Calculated properties

Formula & Space group & Case & Functional & Result \\
\hline
YMg$_2$ & I4$_1$/amd & Zr atom occupying an Y lattice site, 1-in-8 replacement & DFT-r2SCAN & cell parameter a 4.755 Å; c lattice constant 27.30 Å; average distance from the impurity site to the 12 nearest atoms 3.254 Å; relative change in mean atomic volume -2.051 % \\
Heusler FeCo$_2$Si & - & Al atom occupying a Co lattice site, 1-in-16 replacement & DFT-PBEsol & cell parameter a 5.570 Å; average distance from the impurity site to the 8 nearest atoms 2.486 Å; relative change in mean atomic volume 1.069 % \\
Al$_3$PtCa$_2$ & R$\bar{3}$m & neutral C at an interstitial site, 24-atom cell, chemical potentials of the pure elements & PET-OMAD-S (machine-learned potential) & energy of formation 2.3 eV \\
W$_3$TaSe$_6$Te$_2$ & Pmm2 & Fe atom occupying a W lattice site (site 2 of 3), 1-in-6 replacement & r²SCAN+rVV10 & density of electronic states g(E) within roughly 0.4 eV on either side of the Fermi level 0.378 states/eV per atom; spin polarization near the Fermi level 33.18 %; total spin magnetic moment of the cell 1.619 μB; max. atomic spin moment m$_s$ 2.840 μB \\